{"compound": "AlGa2NSb2", "space_group": "Imm2, #44", "method": "HSE", "formation energy [eV per atom]": -0.2}
{"compound": "Sn3Ge4C", "space_group": "P3m1, #156", "system": "+2% uniaxial strain along [0001]", "method": "PET-OMAD-S (machine-learned potential)", "remark": "without LO-TO splitting", "highest zone-center phonon [cm⁻¹]": 559}